Task: estimate the r²SCAN result for Y3RuZn2 (space group P4/mmm).
Answer: plasma energy 4.65 eV, RMS Fermi velocity 4.96 ×10⁵ m/s, interconnect figure of merit ρλ 11.8 ×10⁻¹⁶ Ω m², min. plasma freq. 4.25 eV, maximum plasma frequency 4.83 eV and resistivity × MFP along the best axis 10.9 ×10⁻¹⁶ Ω m²

Task: estimate the r²SCAN result for CaPdGa4 (space group Cmcm, No. 63).
Answer: plasma energy 5.32 eV, RMS Fermi velocity 7.99 ×10⁵ m/s, interconnect figure of merit ρλ 14.7 ×10⁻¹⁶ Ω m², min. plasma freq. 4.50 eV, maximum plasma frequency 6.20 eV and resistivity × MFP along the best axis 11.2 ×10⁻¹⁶ Ω m²

Q: What does r²SCAN give for Zr4Ni (space group P-1, No. 2)?
A: The plasma energy is 2.30 eV, the RMS Fermi velocity is 2.00 ×10⁵ m/s, the interconnect figure of merit ρλ is 20.2 ×10⁻¹⁶ Ω m², the min. plasma freq. is 1.95 eV, the maximum plasma frequency is 2.63 eV and the resistivity × MFP along the best axis is 15.9 ×10⁻¹⁶ Ω m².

Q: What does r²SCAN give for NiRh5Al4 (space group P4/mmm, No. 123)?
A: The plasma energy is 3.81 eV, the RMS Fermi velocity is 4.85 ×10⁵ m/s, the interconnect figure of merit ρλ is 20.7 ×10⁻¹⁶ Ω m², the min. plasma freq. is 3.30 eV, the maximum plasma frequency is 4.04 eV and the resistivity × MFP along the best axis is 17.3 ×10⁻¹⁶ Ω m².

Q: What does r²SCAN give for TbNi4Si (space group Cmmm, No. 65)?
A: The plasma energy is 4.43 eV, the RMS Fermi velocity is 4.14 ×10⁵ m/s, the interconnect figure of merit ρλ is 11.2 ×10⁻¹⁶ Ω m², the min. plasma freq. is 3.84 eV, the maximum plasma frequency is 5.06 eV and the resistivity × MFP along the best axis is 9.57 ×10⁻¹⁶ Ω m².

Q: What does r²SCAN give for BaLa2VN4 (space group Cmcm, No. 63)?
A: The plasma energy is 2.38 eV, the RMS Fermi velocity is 3.14 ×10⁵ m/s, the interconnect figure of merit ρλ is 28.6 ×10⁻¹⁶ Ω m², the min. plasma freq. is 1.99 eV, the maximum plasma frequency is 2.92 eV and the resistivity × MFP along the best axis is 18.5 ×10⁻¹⁶ Ω m².

Q: What does r²SCAN give for La6CO5 (space group C2/m, No. 12)?
A: The plasma energy is 4.88 eV, the RMS Fermi velocity is 6.85 ×10⁵ m/s, the interconnect figure of merit ρλ is 14.8 ×10⁻¹⁶ Ω m², the min. plasma freq. is 4.69 eV, the maximum plasma frequency is 5.04 eV and the resistivity × MFP along the best axis is 13.9 ×10⁻¹⁶ Ω m².

Q: What does r²SCAN give for B2 TiIr?
A: The plasma energy is 5.40 eV, the RMS Fermi velocity is 4.20 ×10⁵ m/s, the interconnect figure of merit ρλ is 7.59 ×10⁻¹⁶ Ω m² and the spin polarization P of the electric current is 54 %.